wz-AlN:Ca,Zr with 8.33% Ca and 8.33% Zr as percentages of all cation sites, zero stress, single Al40Ca4Zr4N48 SQS, lowest-energy unconstrained switching path found, 48 f.u. reversed
functional: r²SCAN+rVV10
V‡ per cation site: 22.81 Å³
c/a (TS): 1.573
calculated band gap Eg (at the transition state): 2.8 eV

elementary step CNH2* → NH2* + C* over Rh(111) in the presence of 4.0 preadsorbed C* per nm², A = 1.01 nm²
functional: harmonic transition-state theory on optB88-vdW//rev-vdW-DF2
remark: the same calculation in rev-vdW-DF2 missed its lab check on clean surfaces' barriers; the layer rearranges into a higher form than its reference, and a lower one may exist
200 °C forward rate constant, log10(k/s⁻¹): -8.0
300 °C forward rate constant, log10(k/s⁻¹): -4.4
400 °C forward rate constant, log10(k/s⁻¹): -1.9
log10 of the site-normalized backward rate constant in s⁻¹ at unit coverages, 300 °C: 4.5

gaseous BeMe, name: methylberyllium
functional: binary-encounter-Bethe (BEB) theory on Hartree-Fock orbitals with an ωB97M-V threshold
remark: not checked against measurements
peak electron-impact total ionization cross section (TICS): 5.53 Å²
electron ionization (EI) cross-section peak energy: 60 eV

reaction Mo((CH3)3CN)2(N(CH3)2)(NH)* + H* → Mo((CH3)3CN)2(NH)* + HN(CH3)2* on Mo/N-terminated β-Mo2N(001)
functional: RPBE//rev-vdW-DF2
remark: this method puts whole depositions too far uphill; the program warned about an electronic state
ΔEr (each adsorbed species calculated separately): -0.21 eV

isolated neutral As–Tc atom pair, lowest state found, E(AB) − E(A) − E(B)
functional: scalar-relativistic MP2
remark: not checked against measurements
energy relative to the separated atoms at R = 1 Å: 159.8 eV
energy relative to the separated atoms at R = 1.1 Å: 101.4 eV
energy relative to the separated atoms at R = 1.3 Å: 39.28 eV
energy relative to the separated atoms at R = 1.4 Å: 23.87 eV
energy relative to the separated atoms at R = 1.5 Å: 13.41 eV
energy relative to the separated atoms at R = 1.6 Å: 6.745 eV

ZrO2 (polar orthorhombic, No. 29) doped with Lu and Nb on 6.25% and 6.25% of the cation sites respectively, zero stress, single Zr28Lu2Nb2O64 SQS, lowest-energy unconstrained switching path found, 32 f.u. reversed
functional: r²SCAN+rVV10
remark: not checked against measurements; its saddle is one of uniform reversal
ΔEsw (switching barrier): 33.2 meV per formula unit

α-cristobalite SiO2(101) with 4.9 single silanols per nm², reaction Hf-O-H* + Sn(NMe2)4 → Hf-O-Sn(NMe2)3* + HNMe2 (next cycle's ligand exchange; following O-H* + HfCl4 → O-HfCl3* + HCl and then O-HfCl3* + H2O → O-HfCl2(OH)* + HCl and then O-HfCl2(OH)* + H2O → O-HfCl(OH)2* + HCl and then O-HfCl(OH)2* + H2O → O-Hf(OH)3* + HCl; the grafted Hf is bonded to one O and one OH of the surface), 1.63 nm² cell
functional: RPBE//r²SCAN+rVV10
remark: not checked against measurements
energy of adsorption before reaction, with negative values for bound states: 0.07 eV
E_rxn (separated products vs. separated reactants): 0.01 eV
reaction energy for the lowest-energy site found, between separated reactants and separated products: -0.52 eV
E_rxn with the gaseous product still adsorbed, relative to the separated reactants: -0.25 eV
energy cost of desorbing the gaseous product from the surface: 0.26 eV

interstitial H near the interface of nitrided SiO2 on 4H-SiC(11-20), depth of 1.5 Å in amorphous SiO2 from interface 2, 1 N neighbor(s) in charge state +1, 1 Si neighbor(s) in charge state -1
functional: hybrid DFT (HSE06)
remark: one site in one model; one charge is only metastable; the defect moves or rebonds away from this site; its depth differs with its charge; this method missed its lab check; includes rebonding
ε_vert(0 → +1) − E_VBM of 4H-SiC: 0.78 eV
Franck-Condon relaxation energy in charge state +1 after the vertical transition from 0: 2.76 eV
mass-weighted displacement ΔQ between charge states +1 and 0: 2.7 amu^½ Å

gas-phase reaction TaHCl4 → TaCl4 + H
functional: a collision-limit estimate on ωB97M(2)//PBE0-D3(BJ)
remark: not checked against measurements
upper limit of log10 k∞ (k∞ in s⁻¹) at 200 °C: -10.5
upper limit of log10 k∞ (k∞ in s⁻¹) at 300 °C: -5.8
upper limit of log10 k∞ (k∞ in s⁻¹) at 400 °C: -2.5

β-silicon nitride, Ge atom occupying a Si lattice site (GeSi), charge state 0, 1×10²⁰ defects per cm³
functional: r²SCAN + T-matrix and Boltzmann transport
remark: this method missed its lab check; this method makes the pure crystal's conductivity far too high
κ_lat perpendicular to c at 300 K: 83.7 W/m·K
c-axis lattice thermal conductivity κL at 300 K: 155 W/m·K

Si(100)-(2×1) slab fully F-capped at the dimers, one F per dimer atom, etch step F2(g) → F (on a further Si and a further Si) + F (on its neighbour Si), with the surface's Si-Si parted (the first reaction of F2 near the Si-Si dimer bond of (*Si)2(*SiF)SiF), cell area 1.18 nm²
functional: r²SCAN+rVV10
remark: this method missed its lab check on barriers; another bond may react more easily; no saddle was found; the barrier from the intact adsorbed state is unknown
activation energy referenced to the starting configuration of the path: 0.00 eV

protonolysis reaction NbCl5 + (CH3)3CNH2 → Nb((CH3)3CNH)Cl4 + HCl in the gas phase
functional: ωB97X-D3(BJ)
Nb-N distance (new bond, first product): 1.88 angstrom
Mayer bond order (MBO) of the newly formed Nb–N bond in the first product: 1.30
net atomic charge of Nb in the first product by Hirshfeld partitioning: 0.77 e
H-Cl distance (new bond, second product): 1.28 angstrom
Mayer's bond order for the new hydrogen-chlorine bond in the second-listed product: 0.99

Ta (space group Im-3m), slip by 1/2[1-11] on (110), under 3% tensile strain along the plane's normal, counting the work against that constant stress
functional: DFT (r2SCAN)
magnitude of the slip vector: 2.862 angstrom

elementary step RhH(PF3)4* → RhH(PF3)3* + PF3* on RhAl(110) with mixed Al/Rh termination
functional: rev-vdW-DF2
remark: this method missed its lab check
forward barrier Ea,fwd, referenced to the adsorbed reactant: 0.65 eV
Ea,app (from the gas-phase reactant): 0.07 eV

Al (space group Fm-3m), La on Al's site
functional: RPBE + defect scattering theory
residual resistivity per atomic percent in the dilute limit: 5.37 μΩ cm per at.%

gas-phase reaction GaCl2(OMe) → GaCl2 + OMe
functional: a collision-limit estimate on ωB97M(2)//PBE0-D3(BJ)
remark: not checked against measurements
upper limit of log10 k∞ (k∞ in s⁻¹) at 200 °C: -21.4
upper limit of log10 k∞ (k∞ in s⁻¹) at 300 °C: -14.5
upper limit of log10 k∞ (k∞ in s⁻¹) at 400 °C: -9.6